| crystal | case | functional | remark | energy of the molecule beside the bond before it reacts (relative to the free gas and the empty glass) [eV] |
|---|---|---|---|---|
| silicon-rich hydrogenated amorphous silicon nitride (SiN:H) with 13% H (modelled as Si52N56H16) | reaction Si-H + NH3 → Si-NH2 + H2 of one molecule with one Si-H bond, at one 1.48 Å bond picked as typical, with the attacked Si bonded to H at 1.48, N at 1.75, N at 1.76 and Si at 2.25 Å, and the leaving H to 1 Si | rev-vdW-DF2 on r²SCAN+rVV10 geometries | not checked against measurements; the glass is a bond-switching model | -0.33 |
| Si2N2O in the amorphous state | reaction Si-N + HCl → Si-Cl + H-N of one molecule with one Si-N bond, for one 1.73 Å bond between the attacked Si (bound to 1 O, 3 N) and the leaving N (bound to 3 Si, at 93° and 156° to the bond), selected for a low-energy transition state | r²SCAN on r²SCAN+rVV10 geometries | not checked against measurements; a learned potential made the glass | 0.64 |
| amorphous HfSiO4 | reaction Si-O + HBr → Si-Br + H-O of one molecule with one Si-O bond, at one 1.6 Å bond picked for a low transition state and for a low product, with the attacked Si bonded to 4 O, and the leaving O to 2 Si at an angle of 130° to the bond | rev-vdW-DF2 on r²SCAN+rVV10 geometries | not checked against measurements; a learned potential made the glass; other bonds change too; the search is unsure in glasses with a metal | 0.41 |
| SiOₓ glass (x = 1.75, simulated as Si40O70) | reaction Si-Si + NH3 → Si-NH2 + H-Si of one molecule with one Si-Si bond, attack on Si bonded to 3 O and 1 Si at one representative 2.32 Å bond, displacing Si bonded to 2 O and 2 Si at 106°, 106° and 117° to the breaking bond | rev-vdW-DF2 on r²SCAN+rVV10 geometries | not checked against measurements; the glass is a bond-switching model; other bonds change too | -0.15 |